Computed values

a-InGaZnO4 model prepared by cooling at 270 K/ps, 12 non-hydroxyl O atoms (those within 4 Å of the defect) at interstitial H (charge -1; as a hydroxyl; nearest metals Zn at 2.2 Å, Zn at 2.3 Å, In at 2.5 Å, In at 2.6 Å and In at 2.7 Å) by r²SCAN (remark: not checked against measurements; a learned potential made the glass; metals trap two of the electrons, and in HSE06 such forms are almost never as stable as charge +1; includes a lasting rearrangement of the glass; without the cell's charged background, about 0.2 eV higher per unit of positive charge) → average initial-state O 1s core-level binding energy shift relative to the same atoms in the defect-free structure -0.17 eV
amorphous SiO2 sandwiched between TaN(001) electrodes with 4.0 additional O atoms/nm², model's 2 O atoms bonded to two Si and one Ta in the amorphous SiO2 in a stack by PBEsol on r²SCAN geometries (remark: atoms' shifts narrowly missed their lab check; one small model of the interface; the shift's zero is unsure by a few tenths of an eV) → avg. initial-state O 1s BE shift vs. the mean BE in a-SiO2, 3–5.5 Å from the metal 0.80 eV, lowest O 1s binding energy shift in the initial-state approximation, relative to the average binding energy in amorphous SiO2 at 3–5.5 Å from the metal 0.72 eV, highest initial-state O 1s chemical shift referenced to the mean peak position in amorphous SiO2 between 3 and 5.5 Å from the metal 0.89 eV
non-crystalline Ga-Zn oxide of metal composition Ga:Zn = 1:2, 10 non-hydroxyl O atoms (those within 4 Å of the defect) at interstitial H (charge -1; as a hydroxyl; nearest metals Ga at 2.4 Å, Zn at 2.5 Å, Zn at 2.5 Å, Zn at 2.6 Å and Zn at 3.0 Å) by r²SCAN (remark: not checked against measurements; a learned potential made the glass; it may ionize in a larger cell; metals trap two of the electrons, and in HSE06 such forms are almost never as stable as charge +1; without the cell's charged background, about 0.2 eV higher per unit of positive charge) → average initial-state O 1s core-level binding energy shift relative to the same atoms in the defect-free structure -0.08 eV
non-crystalline Ga-Zn oxide of metal composition Ga:Zn = 5:1, 14 O atoms (those within 4 Å of the defect) at an O vacancy (charge +2; the missing O was bonded to 4 Ga; nearest metals Ga at 1.9 Å, Ga at 2.1 Å, Ga at 2.2 Å, Ga at 2.4 Å and Ga at 3.6 Å) by r²SCAN (remark: not checked against measurements; a learned potential made the glass; without the cell's charged background, about 0.2 eV higher per unit of positive charge) → average initial-state O 1s core-level binding energy shift relative to the same atoms in the defect-free structure 0.32 eV
amorphous indium gallium zinc oxide with an atomic ratio of In:Ga:Zn = 3:2:1, 13 O atoms (those within 4 Å of the defect) at an O vacancy holding one H (charge -1; as H on metal; the missing O was bonded to 3 In and 1 Ga; nearest metals Ga at 2.0 Å, In at 2.3 Å, In at 2.3 Å, In at 2.8 Å and Zn at 3.5 Å) by r²SCAN (remark: not checked against measurements; a learned potential made the glass; it may ionize in a larger cell; metals trap two of the electrons, and in HSE06 such forms are almost never as stable as charge +1; includes a lasting rearrangement of the glass; without the cell's charged background, about 0.2 eV higher per unit of positive charge) → average initial-state O 1s core-level binding energy shift relative to the same atoms in the defect-free structure -0.02 eV
amorphous indium gallium zinc oxide with an atomic ratio of In:Ga:Zn = 2:1:2, 11 non-hydroxyl O atoms (those within 4 Å of the defect) at interstitial H (charge -1; as a hydroxyl; nearest metals Zn at 2.4 Å, In at 2.5 Å, Zn at 2.7 Å, Zn at 2.7 Å and In at 2.9 Å) by r²SCAN (remark: not checked against measurements; a learned potential made the glass; metals trap two of the electrons, and in HSE06 such forms are almost never as stable as charge +1; includes a lasting rearrangement of the glass; without the cell's charged background, about 0.2 eV higher per unit of positive charge) → average initial-state O 1s core-level binding energy shift relative to the same atoms in the defect-free structure 0.24 eV
non-crystalline In-Ga oxide of metal composition In:Ga = 1:5, 11 non-hydroxyl O atoms (those within 4 Å of the defect) at interstitial H (charge -1; as a hydroxyl; nearest metals Ga at 2.6 Å, Ga at 2.6 Å, In at 2.8 Å, Ga at 3.1 Å and Ga at 3.1 Å) by r²SCAN (remark: not checked against measurements; a learned potential made the glass; metals trap two of the electrons, and in HSE06 such forms are almost never as stable as charge +1; without the cell's charged background, about 0.2 eV higher per unit of positive charge) → average initial-state O 1s core-level binding energy shift relative to the same atoms in the defect-free structure 0.00 eV
amorphous indium gallium zinc oxide with an atomic ratio of In:Ga:Zn = 1:3:2, 12 O atoms (those within 4 Å of the defect) at interstitial H (charge -1; as H on metal; nearest metals In at 1.8 Å, Zn at 2.0 Å, In at 2.8 Å, Ga at 2.9 Å and Zn at 3.2 Å) by r²SCAN (remark: not checked against measurements; a learned potential made the glass; usually not the lowest form at this charge; without the cell's charged background, about 0.2 eV higher per unit of positive charge) → average initial-state O 1s core-level binding energy shift relative to the same atoms in the defect-free structure -0.10 eV
non-crystalline In-Ga oxide of metal composition In:Ga = 1:1, 13 non-hydroxyl O atoms (those within 4 Å of the defect) at interstitial H (charge +1; as a hydroxyl; nearest metals Ga at 2.4 Å, In at 2.6 Å, Ga at 2.9 Å, In at 3.0 Å and In at 3.2 Å) by r²SCAN (remark: not checked against measurements; a learned potential made the glass; without the cell's charged background, about 0.2 eV higher per unit of positive charge) → average initial-state O 1s core-level binding energy shift relative to the same atoms in the defect-free structure 0.15 eV
non-crystalline Ga-Zn oxide of metal composition Ga:Zn = 1:1, 12 O atoms (those within 4 Å of the defect) at an O vacancy holding one H (charge +1; as H on metal; the missing O was bonded to 3 Ga; nearest metals Ga at 1.7 Å, Ga at 2.0 Å, Ga at 2.7 Å, Zn at 3.2 Å and Zn at 3.2 Å) by r²SCAN (remark: not checked against measurements; a learned potential made the glass; without the cell's charged background, about 0.2 eV higher per unit of positive charge) → average initial-state O 1s core-level binding energy shift relative to the same atoms in the defect-free structure -0.01 eV
non-crystalline In-Ga oxide of metal composition In:Ga = 2:1, 11 O atoms (those within 4 Å of the defect) at interstitial H (charge -1; as H on metal; nearest metals In at 1.9 Å, In at 1.9 Å, In at 2.8 Å, In at 3.0 Å and In at 3.3 Å) by r²SCAN (remark: not checked against measurements; a learned potential made the glass; usually not the lowest form at this charge; includes a lasting rearrangement of the glass; without the cell's charged background, about 0.2 eV higher per unit of positive charge) → average initial-state O 1s core-level binding energy shift relative to the same atoms in the defect-free structure -0.17 eV
amorphous In-Ga-Zn oxide (In:Ga:Zn = 1:3:6), 13 O atoms (those within 4 Å of the defect) at an O vacancy holding one H (charge -1; as H on metal; the missing O was bonded to 1 In and 2 Zn; nearest metals Zn at 1.8 Å, In at 2.1 Å, Zn at 2.8 Å, Zn at 2.8 Å and Zn at 3.0 Å) by r²SCAN (remark: not checked against measurements; a learned potential made the glass; it may ionize in a larger cell; metals trap two of the electrons, and in HSE06 such forms are almost never as stable as charge +1; without the cell's charged background, about 0.2 eV higher per unit of positive charge) → average initial-state O 1s core-level binding energy shift relative to the same atoms in the defect-free structure -0.12 eV